Crystal & Symmetry & Case & Functional & Remark & Result \\
\hline
diffusion of the pair of substitutional Si and a vacancy on Al sites along the Σ5 (310)[001] symmetric tilt grain boundary in CsCl-type RhAl & - & - & DFT (PBEsol) & not checked against measurements & migration barrier (along [001]) 1.32 eV; migration barrier (along [1-30]) 3.55 eV; migration barrier in the easiest direction minus the bulk's -0.95 eV; migration barrier in the easiest direction minus the bulk's, plus the segregation energy -1.63 eV \\
Si vacancy on the Si termination of C49-phase TiSi2(021) & - & top atoms shifted to the lowest form found in the cut's own cell & RPBE & the same calculation in r2SCAN missed its lab check on pure metals' adatoms; its lowest form is 2 × Si vacancy plus Si adatom; may depend on the cell's size; uses lower magnetic states in which it wasn't relaxed & migration barrier (along [100]) 0.36 eV; activation energy of diffusion, formation plus migration (along [100], stoichiometric crystal at 300 °C) 0.74 eV; migration barrier counted from the lowest metastable state on its path (along [100]) 0.22 eV \\
Ni2Si & Pnma & Sb migration by the vacancy mechanism, starting from Sb on Ni's site and a vacancy of Ni, whose lowest pair has Sb moved to Si's site, axes b < a < c & PBEsol on r2SCAN geometries & not checked against measurements; an upper bound; activation energies built on it missed their lab check & migration barrier (along [010]) 1.61 eV; upper bound on the migration barrier (within the (001) plane) 1.65 eV; upper bound on the migration barrier (in all three dimensions) 1.71 eV; top of the highest hop in which the guest moves (above the lowest guest-vacancy pair) 1.20 eV \\
TiC & Fm-3m & K migration by the vacancy mechanism, on Ti's site, paired with a vacancy of Ti & RPBE on r2SCAN geometries & not checked against measurements; an upper bound; a lower path may be missing; activation energies built on it missed their lab check & migration barrier (in all three dimensions) 4.84 eV; top of the highest hop in which the guest moves (above the lowest guest-vacancy pair) 1.13 eV \\
W2C & #162 & vacancy-mediated Hf diffusion, on W's site, paired with a vacancy of W & optB86b-vdW on r2SCAN geometries & not checked against measurements; activation energies built on it missed their lab check & migration barrier (within the (001) plane) 3.02 eV; upper bound on the migration barrier (in all three dimensions) 3.21 eV; top of the highest hop in which the guest moves (above the lowest guest-vacancy pair) 2.81 eV \\
NbAl3 & #139 & vacancy-mediated Ge diffusion, on Al's site, paired with a vacancy of Al & PBEsol on r2SCAN geometries & not checked against measurements; activation energies built on it missed their lab check & migration barrier (within the (001) plane) 1.04 eV; upper bound on the migration barrier (in all three dimensions) 1.39 eV; top of the highest hop in which the guest moves (above the lowest guest-vacancy pair) 0.87 eV \\
diffusion of the pair of substitutional Co and a vacancy on Si sites in bulk C11b MoSi2 & - & - & DFT (PBEsol) & not checked against measurements & migration barrier 0.56 eV \\
diffusion of the pair of substitutional Al and a vacancy on Si sites along the Σ5 (310)[001] symmetric tilt grain boundary in fluorite NiSi2 & - & - & RPBE & not checked against measurements; a lower path may exist & migration barrier (along [001]) 1.27 eV; migration barrier (along [1-30]) 1.49 eV; migration barrier in the easiest direction minus the bulk's 0.01 eV; migration barrier in the easiest direction minus the bulk's, plus the segregation energy 0.22 eV \\